First-principles data

We ran r2SCAN+rVV10 on C9H10NO12Pr [No. 2] (remark: 4f levels left out) and found that its first-order pressure coefficient of the electronic gap is -34.6 meV/GPa, its theoretical volumetric deformation potential of the energy gap is 1.00 eV, its theoretical direct band gap deformation potential ∂Eg,dir/∂ln V is 0.90 eV and its hydrostatic bulk modulus is 28.9 GPa. When Sr4LaMn5O13 [No. 6] is calculated with r2SCAN+U, the first-order pressure coefficient of the electronic gap is -8.1 meV/GPa, the theoretical volumetric deformation potential of the energy gap is 1.07 eV, the theoretical direct band gap deformation potential ∂Eg,dir/∂ln V is 0.89 eV, the log-log slope of magnetic moment versus volume is 0.22 and the hydrostatic bulk modulus is 132 GPa. We ran r2SCAN+rVV10 on BiSiTe3 [No. 148] and found that its first-order pressure coefficient of the electronic gap is -142 meV/GPa, its theoretical volumetric deformation potential of the energy gap is 2.93 eV, its theoretical direct band gap deformation potential ∂Eg,dir/∂ln V is 2.93 eV and its hydrostatic bulk modulus is 20.7 GPa. We ran r2SCAN meta-GGA on AgAsS2O8 [No. 148] and found that its first-order pressure coefficient of the electronic gap is 73.4 meV/GPa, its theoretical volumetric deformation potential of the energy gap is -2.99 eV and its hydrostatic bulk modulus is 40.7 GPa. When C10H8Cl2CuN2 [No. 2] is calculated with r2SCAN+rVV10, the first-order pressure coefficient of the electronic gap is -17.0 meV/GPa, the theoretical volumetric deformation potential of the energy gap is 0.25 eV, the theoretical direct band gap deformation potential ∂Eg,dir/∂ln V is 0.44 eV, the log-log slope of magnetic moment versus volume is 0.02 and the hydrostatic bulk modulus is 14.5 GPa. When Cs3Li2GaMo4O16 [No. 122] is calculated with r2SCAN meta-GGA, the first-order pressure coefficient of the electronic gap is 2.1 meV/GPa, the theoretical volumetric deformation potential of the energy gap is -0.05 eV, the theoretical direct band gap deformation potential ∂Eg,dir/∂ln V is 0.04 eV and the hydrostatic bulk modulus is 23.1 GPa. When C15H12N2OS [P-1] is calculated with r2SCAN+rVV10, the first-order pressure coefficient of the electronic gap is -110 meV/GPa, the theoretical volumetric deformation potential of the energy gap is 1.30 eV, the theoretical direct band gap deformation potential ∂Eg,dir/∂ln V is 1.25 eV and the hydrostatic bulk modulus is 11.7 GPa. When NaBO2 [No. 167] is calculated with r2SCAN meta-GGA, the first-order pressure coefficient of the electronic gap is 90.0 meV/GPa, the theoretical volumetric deformation potential of the energy gap is -4.43 eV, the theoretical direct band gap deformation potential ∂Eg,dir/∂ln V is -4.43 eV and the hydrostatic bulk modulus is 49.2 GPa. When CdH10C8O12 [No. 2] is calculated with r2SCAN+rVV10, the first-order pressure coefficient of the electronic gap is -71.6 meV/GPa, the theoretical volumetric deformation potential of the energy gap is 1.59 eV, the theoretical direct band gap deformation potential ∂Eg,dir/∂ln V is 1.43 eV and the hydrostatic bulk modulus is 22.3 GPa. When BaSrMnSe3 [Cmcm] is calculated with r2SCAN+rVV10, the first-order pressure coefficient of the electronic gap is -45.0 meV/GPa, the theoretical volumetric deformation potential of the energy gap is 1.44 eV, the theoretical direct band gap deformation potential ∂Eg,dir/∂ln V is 1.31 eV, the log-log slope of magnetic moment versus volume is 0.05 and the hydrostatic bulk modulus is 32.0 GPa. When Rb2TcI4Br2 [No. 12] is calculated with r2SCAN+rVV10, the first-order pressure coefficient of the electronic gap is -83.3 meV/GPa, the theoretical volumetric deformation potential of the energy gap is 1.26 eV, the theoretical direct band gap deformation potential ∂Eg,dir/∂ln V is 1.26 eV, the log-log slope of magnetic moment versus volume is 0.14 and the hydrostatic bulk modulus is 15.2 GPa. We ran r2SCAN meta-GGA on PtSe [No. 84] and found that its first-order pressure coefficient of the electronic gap is 8.2 meV/GPa, its theoretical volumetric deformation potential of the energy gap is -1.08 eV, its theoretical direct band gap deformation potential ∂Eg,dir/∂ln V is -1.42 eV and its hydrostatic bulk modulus is 132 GPa. We ran r2SCAN meta-GGA on Ba2InAlO5 [No. 74] and found that its first-order pressure coefficient of the electronic gap is 37.6 meV/GPa, its theoretical volumetric deformation potential of the energy gap is -4.22 eV, its theoretical direct band gap deformation potential ∂Eg,dir/∂ln V is -4.22 eV and its hydrostatic bulk modulus is 112 GPa. We ran r2SCAN meta-GGA on aluminogermanate sodalite Na4Al3Ge3O12Br and found that its first-order pressure coefficient of the electronic gap is 82.4 meV/GPa, its theoretical volumetric deformation potential of the energy gap is -4.67 eV, its theoretical direct band gap deformation potential ∂Eg,dir/∂ln V is -4.67 eV and its hydrostatic bulk modulus is 56.7 GPa. We ran r2SCAN meta-GGA on K2PbF6 [No. 164] and found that its first-order pressure coefficient of the electronic gap is -0.1 meV/GPa, its theoretical volumetric deformation potential of the energy gap is 0.00 eV, its theoretical direct band gap deformation potential ∂Eg,dir/∂ln V is -0.16 eV and its hydrostatic bulk modulus is 29.9 GPa. We ran r2SCAN meta-GGA on NaBaB5O9 [P21/c] and found that its first-order pressure coefficient of the electronic gap is 137 meV/GPa, its theoretical volumetric deformation potential of the energy gap is -4.17 eV and its hydrostatic bulk modulus is 30.3 GPa. We ran r2SCAN meta-GGA on PbS2 [No. 140] and found that its first-order pressure coefficient of the electronic gap is -58.3 meV/GPa, its theoretical volumetric deformation potential of the energy gap is 3.35 eV, its theoretical direct band gap deformation potential ∂Eg,dir/∂ln V is 0.16 eV and its hydrostatic bulk modulus is 57.4 GPa. We ran r2SCAN meta-GGA on RbAcTa2O7 [P4/mmm] and found that its first-order pressure coefficient of the electronic gap is 8.1 meV/GPa, its theoretical volumetric deformation potential of the energy gap is -0.66 eV and its hydrostatic bulk modulus is 81.9 GPa. We ran r2SCAN meta-GGA on AgCuPO4 [No. 14] and found that its first-order pressure coefficient of the electronic gap is 7.9 meV/GPa, its theoretical volumetric deformation potential of the energy gap is -0.49 eV, its theoretical direct band gap deformation potential ∂Eg,dir/∂ln V is -0.50 eV, its log-log slope of magnetic moment versus volume is 0.07 and its hydrostatic bulk modulus is 62.3 GPa. We ran r2SCAN meta-GGA on RaSnO3 [No. 221] and found that its first-order pressure coefficient of the electronic gap is 81.6 meV/GPa, its theoretical volumetric deformation potential of the energy gap is -12.4 eV, its theoretical direct band gap deformation potential ∂Eg,dir/∂ln V is -11.4 eV and its hydrostatic bulk modulus is 152 GPa. We ran r2SCAN+rVV10 on RhBr3 [No. 12] and found that its first-order pressure coefficient of the electronic gap is -26.2 meV/GPa, its theoretical volumetric deformation potential of the energy gap is 0.59 eV, its theoretical direct band gap deformation potential ∂Eg,dir/∂ln V is 1.99 eV and its hydrostatic bulk modulus is 22.7 GPa. We ran r2SCAN meta-GGA on Ag2BeGeS4 [No. 82] and found that its first-order pressure coefficient of the electronic gap is 44.9 meV/GPa, its theoretical volumetric deformation potential of the energy gap is -3.18 eV, its theoretical direct band gap deformation potential ∂Eg,dir/∂ln V is -3.18 eV and its hydrostatic bulk modulus is 70.8 GPa. When La2MgS4 [No. 62] is calculated with r2SCAN+rVV10, the first-order pressure coefficient of the electronic gap is -11.1 meV/GPa, the theoretical volumetric deformation potential of the energy gap is 0.61 eV, the theoretical direct band gap deformation potential ∂Eg,dir/∂ln V is 0.67 eV and the hydrostatic bulk modulus is 55.4 GPa. We ran r2SCAN+rVV10 on Pb(XeF2)3(AsF6)2 [No. 12] and found that its first-order pressure coefficient of the electronic gap is -86.4 meV/GPa, its theoretical volumetric deformation potential of the energy gap is 1.98 eV, its theoretical direct band gap deformation potential ∂Eg,dir/∂ln V is 1.98 eV and its hydrostatic bulk modulus is 22.9 GPa. When SrAs2O6 [No. 193] is calculated with r2SCAN meta-GGA, the first-order pressure coefficient of the electronic gap is 60.6 meV/GPa, the theoretical volumetric deformation potential of the energy gap is -7.09 eV, the theoretical direct band gap deformation potential ∂Eg,dir/∂ln V is -8.03 eV and the hydrostatic bulk modulus is 117 GPa. When CuMg2InS4 [No. 121] is calculated with r2SCAN meta-GGA, the first-order pressure coefficient of the electronic gap is 60.5 meV/GPa, the theoretical volumetric deformation potential of the energy gap is -3.97 eV, the theoretical direct band gap deformation potential ∂Eg,dir/∂ln V is -3.97 eV and the hydrostatic bulk modulus is 65.6 GPa. We ran r2SCAN meta-GGA on β-LaS2 and found that its first-order pressure coefficient of the electronic gap is -35.1 meV/GPa, its theoretical volumetric deformation potential of the energy gap is 2.49 eV, its theoretical direct band gap deformation potential ∂Eg,dir/∂ln V is 3.58 eV and its hydrostatic bulk modulus is 70.9 GPa. When HgCd2Se3 [No. 9] is calculated with r2SCAN+rVV10, the first-order pressure coefficient of the electronic gap is 34.9 meV/GPa, the theoretical volumetric deformation potential of the energy gap is -1.88 eV, the theoretical direct band gap deformation potential ∂Eg,dir/∂ln V is -1.88 eV and the hydrostatic bulk modulus is 53.9 GPa. We ran r2SCAN+U on SmFe3(BO3)4 [R32] (remark: 4f levels left out; 4f moments left out) and found that its first-order pressure coefficient of the electronic gap is 16.3 meV/GPa, its theoretical volumetric deformation potential of the energy gap is -2.81 eV, its theoretical direct band gap deformation potential ∂Eg,dir/∂ln V is -2.87 eV, its log-log slope of magnetic moment versus volume is 0.04 and its hydrostatic bulk modulus is 172 GPa. We ran r2SCAN+rVV10 on TaO2Cl [No. 63] and found that its first-order pressure coefficient of the electronic gap is -51.2 meV/GPa, its theoretical volumetric deformation potential of the energy gap is 1.82 eV, its theoretical direct band gap deformation potential ∂Eg,dir/∂ln V is 1.82 eV and its hydrostatic bulk modulus is 35.6 GPa. When C12H2AgBr2N4 [No. 2] is calculated with r2SCAN+rVV10, the first-order pressure coefficient of the electronic gap is -99.1 meV/GPa, the theoretical volumetric deformation potential of the energy gap is 1.58 eV, the theoretical direct band gap deformation potential ∂Eg,dir/∂ln V is 1.94 eV and the hydrostatic bulk modulus is 15.9 GPa. We ran r2SCAN meta-GGA on RbIO2F2 [No. 29] and found that its first-order pressure coefficient of the electronic gap is -127 meV/GPa, its theoretical volumetric deformation potential of the energy gap is 2.75 eV, its theoretical direct band gap deformation potential ∂Eg,dir/∂ln V is 2.90 eV and its hydrostatic bulk modulus is 21.7 GPa.